First-principles data

| Crystal | Symmetry | Case | Functional | Remark | Result |
|---|---|---|---|---|---|
| diamond cubic Si | Fd-3m | interstitial Si, charge -1, spin 1/2, about C2v symmetry, nucleus: Si with 4 Si at 2.34 to 2.35 Å, 3.98 Å from the atom with the most spin, mean of 4 alike | HSE06 | probably depends on the cell's size; sensitive to the k-mesh; the isotropic part lacks core polarization | A_iso(²⁹Si) -38.4 MHz; ²⁹Si anisotropic hyperfine parameter b (with A∥ = a + 2b) -0.47 MHz |
| I atom loss from gaseous PdI₂ to form PdI | - | - | B2GP-PLYP-D3(BJ)//ωB97X-D3(BJ) | not checked against measurements; includes a large, rough spin-orbit shift | bond strength (BDE, 0 K) 1.89 eV |
| OAc⁻ + Zn DEA channel of gaseous Zn(OAc) | - | - | ωB97M-V//ωB97X-D3(BJ) | not checked against measurements | thermodynamic energy threshold E_thr at 0 K -1.14 eV |
| CCHCHCC* → CHCHC* + C2* on Ru(101̄5) | - | - | rev-vdW-DF2 | not checked against measurements | reaction energy with each species adsorbed separately -0.22 eV |